With r²SCAN+rVV10, we obtain for BeCu2Se4Sn [I-4] a κ_ph,a (300 K, r2SCAN BTE) of 6.56 W/(m K), a lattice thermal conductivity along the b axis at room temperature (BTE, r2SCAN) of 6.56 W/(m K), a κ_ph ∥ c (300 K, BTE, r2SCAN) of 6.49 W/(m K), a mean free path above which phonons carry half of the heat at room temperature (Boltzmann transport, r²SCAN) of 116.2 nm, a r2SCAN-BTE orientationally averaged lattice thermal conductivity at room temperature in the isotopically pure limit of 6.64 W/(m K) and a r2SCAN BTE 4ph share of heat-carrying phonon scattering at room temperature of 14.9 %. With r2SCAN meta-GGA, we obtain for AlN2Sc [Pna2_1] a κ_ph,a (300 K, r2SCAN BTE) of 37.42 W/(m K), a lattice thermal conductivity along the b axis at room temperature (BTE, r2SCAN) of 36.26 W/(m K), a κ_ph ∥ c (300 K, BTE, r2SCAN) of 43.22 W/(m K), a mean free path above which phonons carry half of the heat at room temperature (Boltzmann transport, r²SCAN) of 96.1 nm, a r2SCAN-BTE orientationally averaged lattice thermal conductivity at room temperature in the isotopically pure limit of 39.04 W/(m K) and a r2SCAN BTE 4ph share of heat-carrying phonon scattering at room temperature of 3.0 %. Calculations on chalcopyrite As2BeSn with r²SCAN+rVV10 yield a κ_ph,a (300 K, r2SCAN BTE) of 26.34 W/(m K), a lattice thermal conductivity along the b axis at room temperature (BTE, r2SCAN) of 26.34 W/(m K), a κ_ph ∥ c (300 K, BTE, r2SCAN) of 23.02 W/(m K), a mean free path above which phonons carry half of the heat at room temperature (Boltzmann transport, r²SCAN) of 241.8 nm, a r2SCAN-BTE orientationally averaged lattice thermal conductivity at room temperature in the isotopically pure limit of 26.94 W/(m K) and a r2SCAN BTE 4ph share of heat-carrying phonon scattering at room temperature of 7.6 %. With r2SCAN meta-GGA, we obtain for Rb2MgSiTe4 [I-42m] a κ_ph,a (300 K, r2SCAN BTE) of 0.64 W/(m K), a lattice thermal conductivity along the b axis at room temperature (BTE, r2SCAN) of 0.64 W/(m K), a κ_ph ∥ c (300 K, BTE, r2SCAN) of 1.52 W/(m K), a mean free path above which phonons carry half of the heat at room temperature (Boltzmann transport, r²SCAN) of 10.1 nm, a r2SCAN-BTE orientationally averaged lattice thermal conductivity at room temperature in the isotopically pure limit of 0.96 W/(m K) and a r2SCAN BTE 4ph share of heat-carrying phonon scattering at room temperature of 15.5 %.